First-principles data

[r2SCAN] Mo2RhPt in P4/mmm, neutral Rh-on-Mo antisite, 32-atom cell: density of states within about 0.4 eV of the Fermi level = 0.737 states/eV per atom
[PBEsol] Hf4Zr4C4N in C2/m: volume = 15 Å³/atom
[PET-OMat-S (machine-learned potential)] La2Rh3AuSb4 in P-4m2, neutral Au-on-Sb antisite (site 3 of 3), 30-atom cell, from the pure elements: formation energy = 1.4 eV
[r2SCAN] Ag3AuGa3 in Amm2: density of states within about 0.4 eV of the Fermi level = 0.331 states/eV per atom
[r2SCAN] RhPt2Zn3 in P4/mmm: volume = 14 Å³/atom
[r2SCAN+SOC] Ta5Cu in C2/m, (110) surface, 6.4 Å film: work function = 4.1 eV
[HSE06] (110) HfMnIrRh surface in F-43m, 8.9 Å thick: calculated band gap = 0.0 eV
[HSE06] (001) CaLa4N4 surface in I4/m, 7.9 Å thick: density of states within about 0.2 eV of the Fermi level = 0.290 states/eV per atom
[HSE06] LiCaBi in Pnma (remark: doubtful: it includes the strain energy of another functional's geometry): formation energy = -0.9 eV/atom
[HSE06] Ba2PN3 in P-1, (001) surface, 12.5 Å film: ionization potential = 3.7 eV
[rev-vdW-DF2] RhSb3S8 in R-3m, 2D sheet, number of layers: 1: formation energy = -0.3 eV/atom
[PBEsol] (001) Ta5Mo2 surface in I4/mmm, 11.4 Å thick: surface energy = 3.2 J/m2